DFT results

amorphous InGaZnO4 with a low mass density of 5.53 g cm⁻³, O atom (bonded to 2 In and 2 Zn at 1.90 to 2.33 Å), quenched, defect-free, sample ID 6 by LAK on r2SCAN geometries (remark: such values missed their lab check; a learned potential made the glass) → ¹⁷O C_Q 2.07 MHz